Computed values

binary-encounter-Bethe (BEB) theory on G0W0 levels//ωB97X-D3(BJ) predicts that gaseous Si(NH2)4 (name: tetraaminosilane) (remark: not checked against measurements) has an electron-impact ionisation rate coefficient for Maxwellian electrons at kT = 2 eV of 4.6e-16 m³/s, an electron-impact ionisation rate coefficient for Maxwellian electrons at kT = 3 eV of 3.4e-15 m³/s, an electron-impact ionisation rate coefficient for Maxwellian electrons at kT = 5 eV of 2e-14 m³/s and an electron-impact ionisation rate coefficient for Maxwellian electrons at kT = 10 eV of 1e-13 m³/s.
binary-encounter-Bethe (BEB) theory on G0W0 levels//ωB97X-D3(BJ) predicts that gaseous MoCl3(NEtMe) (name: trichloro(ethylmethylamido)molybdenum) (remark: not checked against measurements) has an electron-impact ionisation rate coefficient for Maxwellian electrons at kT = 2 eV of 7.4e-16 m³/s, an electron-impact ionisation rate coefficient for Maxwellian electrons at kT = 3 eV of 5.9e-15 m³/s, an electron-impact ionisation rate coefficient for Maxwellian electrons at kT = 5 eV of 3.8e-14 m³/s and an electron-impact ionisation rate coefficient for Maxwellian electrons at kT = 10 eV of 1.9e-13 m³/s.
binary-encounter-Bethe (BEB) theory on Hartree-Fock orbitals with an ωB97M-V threshold predicts that gaseous Ge(hmds)2 (name: bis(bis(trimethylsilyl)amido)germanium) (remark: not checked against measurements) has an electron-impact ionisation rate coefficient for Maxwellian electrons at kT = 2 eV of 1.2e-15 m³/s, an electron-impact ionisation rate coefficient for Maxwellian electrons at kT = 3 eV of 9.7e-15 m³/s, an electron-impact ionisation rate coefficient for Maxwellian electrons at kT = 5 eV of 6.6e-14 m³/s and an electron-impact ionisation rate coefficient for Maxwellian electrons at kT = 10 eV of 3.6e-13 m³/s.
binary-encounter-Bethe (BEB) theory on G0W0 levels//ωB97X-D3(BJ) predicts that gaseous RuOBr3 (name: tribromooxoruthenium) (remark: not checked against measurements) has an electron-impact ionisation rate coefficient for Maxwellian electrons at kT = 2 eV of 5.6e-16 m³/s, an electron-impact ionisation rate coefficient for Maxwellian electrons at kT = 3 eV of 4.6e-15 m³/s, an electron-impact ionisation rate coefficient for Maxwellian electrons at kT = 5 eV of 2.9e-14 m³/s and an electron-impact ionisation rate coefficient for Maxwellian electrons at kT = 10 eV of 1.4e-13 m³/s.
binary-encounter-Bethe (BEB) theory on G0W0 levels//ωB97X-D3(BJ) predicts that gaseous ZrCpCl (name: chloro(cyclopentadienyl)zirconium) (remark: not checked against measurements) has an electron-impact ionisation rate coefficient for Maxwellian electrons at kT = 2 eV of 1.9e-15 m³/s, an electron-impact ionisation rate coefficient for Maxwellian electrons at kT = 3 eV of 9.4e-15 m³/s, an electron-impact ionisation rate coefficient for Maxwellian electrons at kT = 5 eV of 4.4e-14 m³/s and an electron-impact ionisation rate coefficient for Maxwellian electrons at kT = 10 eV of 1.8e-13 m³/s.
binary-encounter-Bethe (BEB) theory on G0W0 levels//ωB97X-D3(BJ) gives gaseous InMe(CF3) (name: methyl(trifluoromethyl)indium) (remark: not checked against measurements) an electron-impact ionisation rate coefficient for Maxwellian electrons at kT = 2 eV of 3.6e-16 m³/s, an electron-impact ionisation rate coefficient for Maxwellian electrons at kT = 3 eV of 2.4e-15 m³/s, an electron-impact ionisation rate coefficient for Maxwellian electrons at kT = 5 eV of 1.4e-14 m³/s and an electron-impact ionisation rate coefficient for Maxwellian electrons at kT = 10 eV of 7.4e-14 m³/s.
binary-encounter-Bethe (BEB) theory on G0W0 levels//ωB97X-D3(BJ) predicts that gaseous HfCp(OH)2 (name: (cyclopentadienyl)dihydroxohafnium) (remark: not checked against measurements) has an electron-impact ionisation rate coefficient for Maxwellian electrons at kT = 2 eV of 1.9e-15 m³/s, an electron-impact ionisation rate coefficient for Maxwellian electrons at kT = 3 eV of 9e-15 m³/s, an electron-impact ionisation rate coefficient for Maxwellian electrons at kT = 5 eV of 4.1e-14 m³/s and an electron-impact ionisation rate coefficient for Maxwellian electrons at kT = 10 eV of 1.7e-13 m³/s.
binary-encounter-Bethe (BEB) theory on G0W0 levels//ωB97X-D3(BJ) predicts that gaseous SeO2Cl (name: chlorodioxoselenium) (remark: not checked against measurements) has an electron-impact ionisation rate coefficient for Maxwellian electrons at kT = 2 eV of 1e-16 m³/s, an electron-impact ionisation rate coefficient for Maxwellian electrons at kT = 3 eV of 1.2e-15 m³/s, an electron-impact ionisation rate coefficient for Maxwellian electrons at kT = 5 eV of 9.4e-15 m³/s and an electron-impact ionisation rate coefficient for Maxwellian electrons at kT = 10 eV of 5.7e-14 m³/s.
binary-encounter-Bethe (BEB) theory on G0W0 levels//ωB97X-D3(BJ) predicts that gaseous MoO(acac)2 (name: bis(acetylacetonato)oxomolybdenum) (remark: not checked against measurements) has an electron-impact ionisation rate coefficient for Maxwellian electrons at kT = 2 eV of 2e-15 m³/s, an electron-impact ionisation rate coefficient for Maxwellian electrons at kT = 3 eV of 1.1e-14 m³/s, an electron-impact ionisation rate coefficient for Maxwellian electrons at kT = 5 eV of 5.7e-14 m³/s and an electron-impact ionisation rate coefficient for Maxwellian electrons at kT = 10 eV of 2.7e-13 m³/s.
binary-encounter-Bethe (BEB) theory on G0W0 levels//ωB97X-D3(BJ) gives gaseous PdCp (name: (cyclopentadienyl)palladium) (remark: not checked against measurements; a structure keeps a stray imaginary mode) an electron-impact ionisation rate coefficient for Maxwellian electrons at kT = 2 eV of 1.6e-15 m³/s, an electron-impact ionisation rate coefficient for Maxwellian electrons at kT = 3 eV of 8.4e-15 m³/s, an electron-impact ionisation rate coefficient for Maxwellian electrons at kT = 5 eV of 4e-14 m³/s and an electron-impact ionisation rate coefficient for Maxwellian electrons at kT = 10 eV of 1.7e-13 m³/s.
binary-encounter-Bethe (BEB) theory on G0W0 levels//ωB97X-D3(BJ) predicts that gaseous CoOBr2 (name: dibromooxocobalt) (remark: not checked against measurements) has an electron-impact ionisation rate coefficient for Maxwellian electrons at kT = 2 eV of 2.8e-16 m³/s, an electron-impact ionisation rate coefficient for Maxwellian electrons at kT = 3 eV of 2.5e-15 m³/s, an electron-impact ionisation rate coefficient for Maxwellian electrons at kT = 5 eV of 1.7e-14 m³/s and an electron-impact ionisation rate coefficient for Maxwellian electrons at kT = 10 eV of 8.7e-14 m³/s.
binary-encounter-Bethe (BEB) theory on G0W0 levels//ωB97X-D3(BJ) gives gaseous Al(OMe)3 (name: trimethoxoaluminium) (remark: not checked against measurements) an electron-impact ionisation rate coefficient for Maxwellian electrons at kT = 2 eV of 2.7e-16 m³/s, an electron-impact ionisation rate coefficient for Maxwellian electrons at kT = 3 eV of 2.6e-15 m³/s, an electron-impact ionisation rate coefficient for Maxwellian electrons at kT = 5 eV of 1.9e-14 m³/s and an electron-impact ionisation rate coefficient for Maxwellian electrons at kT = 10 eV of 1.1e-13 m³/s.
binary-encounter-Bethe (BEB) theory on G0W0 levels//ωB97X-D3(BJ) gives gaseous Mg(allyl)2 (name: bis(allyl)magnesium) (remark: not checked against measurements) an electron-impact ionisation rate coefficient for Maxwellian electrons at kT = 2 eV of 1.3e-15 m³/s, an electron-impact ionisation rate coefficient for Maxwellian electrons at kT = 3 eV of 7.1e-15 m³/s, an electron-impact ionisation rate coefficient for Maxwellian electrons at kT = 5 eV of 3.6e-14 m³/s and an electron-impact ionisation rate coefficient for Maxwellian electrons at kT = 10 eV of 1.6e-13 m³/s.
binary-encounter-Bethe (BEB) theory on G0W0 levels//ωB97X-D3(BJ) predicts that gaseous Co(iPr-amd)2 (name: bis(N,N'-diisopropylacetamidinato)cobalt) (remark: not checked against measurements) has an electron-impact ionisation rate coefficient for Maxwellian electrons at kT = 2 eV of 2.1e-15 m³/s, an electron-impact ionisation rate coefficient for Maxwellian electrons at kT = 3 eV of 1.4e-14 m³/s, an electron-impact ionisation rate coefficient for Maxwellian electrons at kT = 5 eV of 8.3e-14 m³/s and an electron-impact ionisation rate coefficient for Maxwellian electrons at kT = 10 eV of 4.1e-13 m³/s.
binary-encounter-Bethe (BEB) theory on Hartree-Fock orbitals with an ωB97M-V threshold predicts that gaseous Mo(PhEt) (name: (ethylbenzene)molybdenum) (remark: not checked against measurements) has an electron-impact ionisation rate coefficient for Maxwellian electrons at kT = 2 eV of 4.1e-15 m³/s and an electron-impact ionisation rate coefficient for Maxwellian electrons at kT = 3 eV of 1.7e-14 m³/s.
binary-encounter-Bethe (BEB) theory on Hartree-Fock orbitals with an ωB97M-V threshold gives gaseous Mn(OH)(Me-amd) (name: (N,N'-dimethylacetamidinato)(hydroxo)manganese) (remark: not checked against measurements; its ionization threshold is unsure) an electron-impact ionisation rate coefficient for Maxwellian electrons at kT = 2 eV of 6.3e-16 m³/s, an electron-impact ionisation rate coefficient for Maxwellian electrons at kT = 3 eV of 4e-15 m³/s, an electron-impact ionisation rate coefficient for Maxwellian electrons at kT = 5 eV of 2.3e-14 m³/s and an electron-impact ionisation rate coefficient for Maxwellian electrons at kT = 10 eV of 1.2e-13 m³/s.
binary-encounter-Bethe (BEB) theory on G0W0 levels//ωB97X-D3(BJ) gives gaseous V(O)H2 (name: dihydridooxovanadium) (remark: not checked against measurements) an electron-impact ionisation rate coefficient for Maxwellian electrons at kT = 2 eV of 1.5e-16 m³/s, an electron-impact ionisation rate coefficient for Maxwellian electrons at kT = 3 eV of 1.3e-15 m³/s, an electron-impact ionisation rate coefficient for Maxwellian electrons at kT = 5 eV of 8.9e-15 m³/s and an electron-impact ionisation rate coefficient for Maxwellian electrons at kT = 10 eV of 4.5e-14 m³/s.
binary-encounter-Bethe (BEB) theory on G0W0 levels//ωB97X-D3(BJ) predicts that gaseous TaH2 (name: tantalum dihydride) (remark: not checked against measurements; a ground state's spin is unsure) has an electron-impact ionisation rate coefficient for Maxwellian electrons at kT = 2 eV of 9.9e-16 m³/s, an electron-impact ionisation rate coefficient for Maxwellian electrons at kT = 3 eV of 5.2e-15 m³/s, an electron-impact ionisation rate coefficient for Maxwellian electrons at kT = 5 eV of 2.3e-14 m³/s and an electron-impact ionisation rate coefficient for Maxwellian electrons at kT = 10 eV of 8.3e-14 m³/s.
binary-encounter-Bethe (BEB) theory on G0W0 levels//ωB97X-D3(BJ) predicts that gaseous IrCl2(OH) (name: dichloro(hydroxo)iridium) (remark: not checked against measurements; a ground state's spin is unsure) has an electron-impact ionisation rate coefficient for Maxwellian electrons at kT = 2 eV of 5e-16 m³/s, an electron-impact ionisation rate coefficient for Maxwellian electrons at kT = 3 eV of 3.8e-15 m³/s, an electron-impact ionisation rate coefficient for Maxwellian electrons at kT = 5 eV of 2.3e-14 m³/s and an electron-impact ionisation rate coefficient for Maxwellian electrons at kT = 10 eV of 1.1e-13 m³/s.
binary-encounter-Bethe (BEB) theory on Hartree-Fock orbitals with an ωB97M-V threshold gives gaseous MnCp(CO)(NCMe) (name: (acetonitrile)(carbonyl)(cyclopentadienyl)manganese) (remark: not checked against measurements; a ground state's spin is unsure) an electron-impact ionisation rate coefficient for Maxwellian electrons at kT = 2 eV of 1.5e-15 m³/s, an electron-impact ionisation rate coefficient for Maxwellian electrons at kT = 3 eV of 7.4e-15 m³/s, an electron-impact ionisation rate coefficient for Maxwellian electrons at kT = 5 eV of 3.5e-14 m³/s and an electron-impact ionisation rate coefficient for Maxwellian electrons at kT = 10 eV of 1.6e-13 m³/s.
binary-encounter-Bethe (BEB) theory on G0W0 levels//ωB97X-D3(BJ) gives gaseous MoCl3(OiPr) (name: trichloro(isopropoxo)molybdenum) (remark: not checked against measurements) an electron-impact ionisation rate coefficient for Maxwellian electrons at kT = 2 eV of 5.6e-16 m³/s, an electron-impact ionisation rate coefficient for Maxwellian electrons at kT = 3 eV of 4.8e-15 m³/s, an electron-impact ionisation rate coefficient for Maxwellian electrons at kT = 5 eV of 3.3e-14 m³/s and an electron-impact ionisation rate coefficient for Maxwellian electrons at kT = 10 eV of 1.7e-13 m³/s.
binary-encounter-Bethe (BEB) theory on G0W0 levels//ωB97X-D3(BJ) predicts that gaseous GaCl(NMe2) (name: chloro(dimethylamido)gallium) (remark: not checked against measurements) has an electron-impact ionisation rate coefficient for Maxwellian electrons at kT = 2 eV of 5.3e-16 m³/s, an electron-impact ionisation rate coefficient for Maxwellian electrons at kT = 3 eV of 3.8e-15 m³/s, an electron-impact ionisation rate coefficient for Maxwellian electrons at kT = 5 eV of 2.2e-14 m³/s and an electron-impact ionisation rate coefficient for Maxwellian electrons at kT = 10 eV of 1.1e-13 m³/s.
binary-encounter-Bethe (BEB) theory on G0W0 levels//ωB97X-D3(BJ) gives gaseous TiCl3(NSi2H6) (name: trichloro(disilylamido)titanium) (remark: not checked against measurements) an electron-impact ionisation rate coefficient for Maxwellian electrons at kT = 2 eV of 4.1e-16 m³/s, an electron-impact ionisation rate coefficient for Maxwellian electrons at kT = 3 eV of 4.2e-15 m³/s, an electron-impact ionisation rate coefficient for Maxwellian electrons at kT = 5 eV of 3.1e-14 m³/s and an electron-impact ionisation rate coefficient for Maxwellian electrons at kT = 10 eV of 1.7e-13 m³/s.
binary-encounter-Bethe (BEB) theory on G0W0 levels//ωB97X-D3(BJ) predicts that gaseous TeCl(NHMe) (name: chloro(methylamido)tellurium) (remark: not checked against measurements) has an electron-impact ionisation rate coefficient for Maxwellian electrons at kT = 2 eV of 7.5e-16 m³/s, an electron-impact ionisation rate coefficient for Maxwellian electrons at kT = 3 eV of 4.9e-15 m³/s, an electron-impact ionisation rate coefficient for Maxwellian electrons at kT = 5 eV of 2.6e-14 m³/s and an electron-impact ionisation rate coefficient for Maxwellian electrons at kT = 10 eV of 1.2e-13 m³/s.